Calculated properties

According to r2SCAN+rVV10 + harmonic transition-state theory on rescaled rev-vdW-DF2 geometries and vibrations, hydrogen out-diffusion at the Si-terminated MnP-type RhSi(011) surface (axes b < a < c, the most weakly bound atom of an adsorbed layer of 10.1 H atoms/nm² (8 per cell), with the others left on the surface, from its most stable site 2.15 to 4.3 Å deep to that up to 2.15 Å deep, no tunneling) (remark: not checked against measurements) has a log10 of the rate constant in s⁻¹ (200 °C) of 9.3, a log10 of the rate constant in s⁻¹ (300 °C) of 10.0 and a log10 of the rate constant in s⁻¹ (400 °C) of 10.5.
According to r2SCAN+rVV10 + harmonic transition-state theory on rescaled rev-vdW-DF2 geometries and vibrations, inward hydrogen diffusion at NiAl(100) (Al-terminated) (weakest-bound H, 10.6/nm² coverage (7 per cell), rest still adsorbed on the surface, transfer from the most stable site 0–2.15 Å deep to the most stable site 2.15–4.3 Å deep, no tunneling correction) (remark: not checked against measurements) has a log10 of the rate constant in s⁻¹ (200 °C) of 4.0, a log10 of the rate constant in s⁻¹ (300 °C) of 5.6 and a log10 of the rate constant in s⁻¹ (400 °C) of 6.8.
At the BEEF-vdW + harmonic transition-state theory on rescaled rev-vdW-DF2 geometries and vibrations level, inward diffusion of C at the TiN(100) surface (1.4 C atoms/nm², from its most stable site on the surface to that up to 2.15 Å deep) (remark: not checked against measurements; run without spin, though it may be magnetic) shows a log10 of the rate constant in s⁻¹ (200 °C) of 11.8, a log10 of the rate constant in s⁻¹ (300 °C) of 11.9 and a log10 of the rate constant in s⁻¹ (400 °C) of 12.0.
At the transition-state theory on CCSD(T)//PBE0-D3(BJ) with Lindemann falloff level, the gas-phase reaction CF2C(OH)CHC(CF3)OH → CF2CCHC(CF3)O + H2O (remark: the same calculation in ωB97M-V missed its lab check on main-group rates) shows a log10 of the rate constant in s⁻¹ (300 °C, in 100 Pa of N2) of -4.1.